Computed values

RbGd₂H₂S₂(0001) (#194) (another cut) was studied in r²SCAN, where its surface energy equals 0.88 J m⁻².
Within the study of a defect in HSE06 (with r2SCAN's lattice and size correction), an As-on-Si substitution in Sr₃ZrSi₂O₉ (#14) is found to have an As donor level below the conduction band minimum (HSE06) of 2.96 eV, a defect acceptor ionization energy EA − EV calculated with HSE06 of 3.40 eV and a deepest defect transition level measured from the nearer of the VBM and CBM (HSE06) of 2.96 eV.
Within HSE, Sr₂BiVO₆ (#36) is found to have a calculated smallest direct band-gap energy Eg,dir of 4.19 eV and a calculated SOC-corrected band gap of 3.91 eV.
LiV7O16 (Pm) was studied in r2SCAN+U, where its formation energy equals -2.38 eV per atom.
Within r²SCAN, a neutral O vacancy in Ca2PbSnSi2O10 (P-1) (O-rich) is found to have an E_f of 1.48 eV.
The (001) surface of Rb2SeS4 (C2) was studied in HSE06, as a correction to r2SCAN+rVV10, where its E_vac − E_VBM (HSE06) equals 5.51 eV and its HSE06 electron affinity equals 3.12 eV.
B3AsO6 (P212121) was studied in r²SCAN, where its calculated energy band gap equals 5.70 eV.
Ba6Mg19In4 (F-43m) (pair: In Mg) was studied in a learned potential, where its lowest two-atom swap energy from a machine-learned potential (MLIP-relaxed cells, no DFT relaxation) equals -0.35 eV and its energy above the parent crystal of the most favorable other chemical ordering, from a machine-learning interatomic potential in cells optimized by it and not by DFT (smallest cells, or any if clearly below the parent) equals -14 meV/atom.
ordered WTe₀.₅Se₁.₅(0001) (#160) was studied in r2SCAN+rVV10, where its surface energy equals 0.19 J m⁻².
Within r²SCAN, Mg₄GeS₂ (#227) is found to have a K0 of 51 GPa.
Cs₂(N₃)I (#139) was studied in r2SCAN+rVV10, where its mean atomic volume equals 29.4 A^3/atom.
Ni₅AlP (#123) (slab: large) was studied in RPBE (remark: +0.05 eV on another face), where its adsorption energy of atomic oxygen at the GGA-RPBE level equals -0.17 eV.
Within r²SCAN, CsTlSr₂TiNb₂O₁₀ (#9) is found to have a magnetic moment of 0.00 Bohr magnetons per atom.
Within r²SCAN, MoSn₁₆Ge₁₅Si₃₁As (#1) is found to have a mean atomic volume of 24.2 A^3/atom.
Within r2SCAN+rVV10, MgRh₂S₄ (#227) is found to have a mass density of 4.64 g/cm^3, a formation energy with respect to competing phases of 57 meV/atom and a cohesion energy of 4.57 eV per atom.
Ta₂Co₃Si (#194) was studied in r²SCAN, where its vF (rms) equals 2.09 10⁵ m/s, its plasma energy along the a direction equals 2.84 eV, its b-axis plasma energy ħω_p equals 2.84 eV and its ωp (E ∥ c) equals 3.07 eV.
Bi₃Sc₉N₈ (#164) was studied in r²SCAN, where its formation energy equals -1.76 eV per atom.
Ba₆Lu₂Al₄O₁₅(001) (#13) was studied in r²SCAN, where its surface energy equals 1.21 J m⁻².
NiCr2O4 (Imma) was studied in r2SCAN+U, where its rigidity modulus equals 65 GPa and its E-modulus equals 175 GPa.
Mn2C (I4/m) was studied in r²SCAN, where its rigidity modulus equals 37 GPa and its E-modulus equals 98 GPa.
Pb₂Sc₉N₆S₂ (#164) was studied in GGA-PBEsol, where its mass density equals 5.81 g/cm^3, its formation energy with respect to competing phases equals 32 meV/atom and its total density of states (TDOS) at EF equals 0.21 per eV per atom.
Within r²SCAN, Na2CdOsN4 (I-42m) is found to have a mass density of 5.36 g/cm^3, a formation energy with respect to competing phases of 196 meV/atom and a cohesion energy of 3.78 eV per atom.
Within r²SCAN, MnAs₂(110) (#58) is found to have a work function of 4.71 eV.
Ba₄Sr₁₂LaAsS₁₆ (#2) was studied in r2SCAN+rVV10, where its mean atomic volume equals 28.7 A^3/atom.
Ti₄Ni₃Pd₉ (#194) was studied in r²SCAN, where its rigidity modulus equals 92 GPa and its E-modulus equals 239 GPa.
BaLuHO2 (Imma) was studied in DD-r2SCANH with spin-orbit coupling, where its DD-r²SCANH Eg(min. direct) − Eg(fundamental) equals 0.55 eV.
Within r²SCAN, Ac₃Cu₄Si₄ (#71) is found to have a rigidity modulus of 52 GPa and an E-modulus of 129 GPa.
AgTi₃Se₆ (#162) was studied in r²SCAN, where its rigidity modulus equals 23 GPa and its E-modulus equals 58 GPa.
La2Zn17 (R-3m) was studied in r²SCAN, where its magnetic moment equals 0.00 Bohr magnetons per atom.
Within r²SCAN, the (0001) surface of Mg2TaB4 (R-3m) is found to have a work function of 4.43 eV.
SrIn₂S₄ (#62) was studied in r2SCAN+rVV10, where its K0 equals 75 GPa.
Within r²SCAN, the (10-17) surface of ScNbFe3Ni (R3m) is found to have a surface energy of 2.42 J m⁻².